Calculations on RbNa2Sc3Te6 (space group Cm) with HSE06 yield a calculated smallest direct gap of 2.116 eV.

Calculations on barium peroxide (space group Cmcm) with DD-r²SCANH yield a calculated smallest direct gap of 6.106 eV.